Computed values

compound & case & functional & remark & result \\
\hline
a free-standing (112) film of 10 cation layers cut from tetragonal (P42/nmc) ZrO2 & indexed on a 3.6 × 3.6 × 5.2 Å cell, bare & r2SCAN on r2SCAN+rVV10 geometries & not checked against measurements; it may have no barrier to the lower form; only metastable & surface formation energy (mean of both faces) 1.66 J/m²; energy difference E − E$_{m}$ (m: bulk monoclinic P21/c phase) 461.9 meV per cation; absolute electrostatic potential energy difference between the vacuum regions on either side of the slab 0.00 eV \\
freestanding Hf$_{0.5}$Zr$_{0.5}$O$_{2}$ membrane with (010) faces and 6 cation layers, derived from the polar oIII polymorph (Pca2_1) & c is the polar axis, cation planes alternate between Hf and Zr, in-plane strain +3% (biaxial), nothing adsorbed & r2SCAN+rVV10 & not checked against measurements; it may have no barrier to the lower form; only metastable & surface formation energy (mean of both faces, relative to the equally strained crystal) 2.03 J/m²; total energy referenced to the zero-strain bulk monoclinic phase (space group P21/c) 704.4 meV per cation; ΔE above the lowest-energy configuration found for the same film 63 meV per cation; absolute electrostatic potential energy difference between the vacuum regions on either side of the slab 0.00 eV \\
a free-standing (-201) film of 4 cation layers cut from θ (C2/m) Al2O3 & indexed on a 11.8 × 2.9 × 5.6 Å cell, bare & HSE06 on r2SCAN+rVV10 geometries & not checked against measurements & surface formation energy (mean of both faces) 1.29 J/m² \\